Computed values

r2SCAN meta-GGA run on CdPPd5 (space group P4/mmm) finished: rms electron velocity at the Fermi level = 6.43 10⁵ m/s, plasma energy along the a direction = 4.42 eV, unscreened plasma frequency along b = 4.42 eV, plasma frequency ωp along c = 4.78 eV
r2SCAN meta-GGA run on CGaNb2 MAX phase (space group P6_3/mmc) finished: rms electron velocity at the Fermi level = 5.06 10⁵ m/s, plasma energy along the a direction = 5.17 eV, unscreened plasma frequency along b = 5.17 eV, plasma frequency ωp along c = 2.83 eV
r2SCAN meta-GGA run on ScMo (space group P4/nmm) finished: rms electron velocity at the Fermi level = 4.13 10⁵ m/s, plasma energy along the a direction = 4.39 eV, unscreened plasma frequency along b = 4.39 eV, plasma frequency ωp along c = 2.64 eV
r2SCAN meta-GGA run on RuY5 (space group C2/m) finished: rms electron velocity at the Fermi level = 2.16 10⁵ m/s, plasma energy along the a direction = 1.59 eV, unscreened plasma frequency along b = 2.23 eV, plasma frequency ωp along c = 1.68 eV
r2SCAN meta-GGA run on D019 Al3Y finished: rms electron velocity at the Fermi level = 6.74 10⁵ m/s, plasma energy along the a direction = 3.54 eV, unscreened plasma frequency along b = 3.54 eV, plasma frequency ωp along c = 5.78 eV
r2SCAN meta-GGA run on Sc4HfN4 (space group R-3m) finished: rms electron velocity at the Fermi level = 4.13 10⁵ m/s, plasma energy along the a direction = 4.20 eV, unscreened plasma frequency along b = 4.20 eV, plasma frequency ωp along c = 1.80 eV